a free-standing (100) film of 12 cation layers cut from tetragonal (P42/nmc) Hf0.5Zr0.5O2, indexed on a 3.6 × 3.6 × 5.2 Å cell, Hf and Zr in alternate planes, bare by r2SCAN+rVV10 (remark: this method missed its lab check) => change from the bulk in the spacing between cation layers 1 and 2 (counted from the surface, mean of both faces) -33.5 %, change from the bulk in the spacing between cation layers 2 and 3 (counted from the surface, mean of both faces) 34.5 %, change from the bulk in the spacing between cation layers 3 and 4 (counted from the surface, mean of both faces) -20.7 %, change from the bulk in the spacing between cation layers 4 and 5 (counted from the surface, mean of both faces) 19.4 %, change from the bulk in the spacing between cation layers 5 and 6 (counted from the surface, mean of both faces) -13.4 %, change from the bulk in the spacing between cation layers 6 and 7 (counted from the surface, mean of both faces) 14.1 %